Compound	Space group	Case	Method	Remark	CBM depth below vacuum [eV]
trigonal KCdBiCl6	#149	(11-20) slab, film thickness 6.9 Å	AM05	-	3.62
tetragonal Rb2PdH2	#139	(001) slab, film thickness 12.7 Å	r²SCAN	-	0.41
monoclinic Tl3In2I5	#12	(110) slab, film thickness 9.2 Å	HISS	-	2.82
hexagonal LiO	#187	(11-20) slab, film thickness 4.7 Å	GGA-PBEsol	-	2.67
monoclinic Hf2ZrTiSe8	#12	free-standing 2D crystal, 1 monolayer	DFT-LDA	-	5.55
orthorhombic HfTi2SiO8	#35	(010) slab, film thickness 9.7 Å	r2SCAN+D3(BJ)	-	5.77
MoO2	-	(111) surface slab, thickness t ≈ 8 Å	HSEsol	-	3.76
orthorhombic CdHg2Zn2Se5	#44	(100) slab, film thickness 6.2 Å	HISS	-	4.01
monoclinic InGaAlP3	#9	(010) slab, film thickness 5.9 Å	DFT-LDA	-	4.85
Na5InO4	Pmmn	(010) surface, 3.8 Å film	r2SCAN+D4	-	2.37
AuCuGa2O4	P-6m2	(11-20) surface, 7.5 Å film	mBEEF	-	4.35
K3In2Br5	I4/mmm	(110) surface, 13.0 Å film	HSEsol	-	2.07
triclinic K2MnHgCl6	#2	(110) slab, film thickness 14.4 Å	HSE	not the ground state	3.69
tetragonal GeSiO4	#113	(001) slab, film thickness 11.2 Å	PBE0@PBE	-	4.42
monoclinic PbAl2TiO6	#15	(001) slab, film thickness 5.5 Å	HSE	-	2.34
orthorhombic Lu2TiO5	#63	(001) slab, film thickness 5.1 Å	vdW-DF	-	1.65
tetragonal Ti8Zn	#139	(001) slab, film thickness 3.9 Å	r²SCAN	-	3.63
monoclinic SnGe2	#12	(100) slab, film thickness: 9.0 Å, termination: H	r2SCAN+rVV10	-	4.06
monoclinic Cd4ZnTe5	#8	(010) slab, film thickness 9.0 Å	rev-vdW-DF2	-	3.91
orthorhombic Mg2ZnS2Se	#36	(110) slab, film thickness 6.0 Å	HSE	-	2.93
Hf4VS8Se2	Cm	sheet, 2 layers	r2SCAN+D3(BJ)	doubtful: the reference from which the result counts may be unsound	6.02
In2Al3Sb5	Imm2	(010) surface, 11.1 Å film	SCAN+rVV10	-	4.12
hexagonal KYO2	#194	(11-20) slab, film thickness 3.4 Å	r²SCAN	-	1.05
tetragonal CaCu2GeS4	#121	(100) slab, film thickness 8.7 Å	GGA-PBEsol	-	3.90
HgZn2S3	P3m1	(11-20) surface, 9.7 Å film	GGA-PBEsol	-	4.33
monoclinic TiSnSe4	#13	free-standing 2D crystal, 2 layers thick	r2SCAN+D3(BJ)	-	5.57
orthorhombic Sc2Te3	#70	(001) slab, film thickness 6.1 Å	HSE	-	3.83
Al2PAs	Pmn21	(100) surface, 9.8 Å film	PBEsol+D3(BJ)	-	3.79
monoclinic Cd3Zn3S4Se2	#5	(100) slab, film thickness 12.1 Å	EV93	-	3.43
TaOsSb	F-43m	(110) surface, 13.1 Å film	HSE	-	4.06
monoclinic BaWN3	#12	(010) slab, film thickness 5.8 Å	HSE	-	1.65
K2TlVSe4	I-42m	(100) surface, 7.8 Å film	HSE12	-	3.49